According to HSE06, fluorine on the oxygen site paired with nitrogen on the oxygen site in magnesium oxide MgO (charge +1, spin 1/2, about C2 symmetry, nucleus: Mg with 5 O at 2.05 to 2.11 Å and 1 N at 2.17 Å, 2.17 Å from the atom with the most spin, mean of 2 alike) (remark: the isotropic part lacks core polarization) has a magnesium-25 hyperfine interaction along the principal axis of weakest coupling of -2.70 MHz, a ²⁵Mg principal hyperfine coupling constant of intermediate magnitude of -2.71 MHz and a magnesium-25 hyperfine interaction along the principal axis of strongest coupling of -8.04 MHz.

At the HSE06 level, Mg on In's site next to a vacancy of P in zinc-blende InP in F-43m (charge +1, spin 1/2, about C3v symmetry, nucleus: Mg with 3 P at 2.46 Å, part of the defect, 4.65 Å from the atom with the most spin) (remark: this charge is never the stable one; the isotropic part lacks core polarization) shows a magnesium-25 hyperfine interaction along the principal axis of weakest coupling of 0.44 MHz, a ²⁵Mg principal hyperfine coupling constant of intermediate magnitude of 0.44 MHz and a magnesium-25 hyperfine interaction along the principal axis of strongest coupling of -0.45 MHz.